α-cristobalite SiO2(101) with 4.9 single silanols per nm², reaction O-Fe(acac)2* + H2O → O-Fe(OH)(acac)* + Hacac (co-reactant's ligand exchange; following O-H* + Fe(acac)3 → O-Fe(acac)2* + Hacac; the grafted Fe is bonded to one O of the surface), 1.63 nm² cell
functional: ωB97M-V//r2SCAN+rVV10
remark: not checked against measurements
ΔE_ads before reaction (negative if bound): -0.77 eV
reaction energy after desorption of the gaseous product, relative to the separated reactants: 0.87 eV
reaction energy ΔE, separated reactants → adsorbed products (before desorption): 0.14 eV
E_des (product): 0.73 eV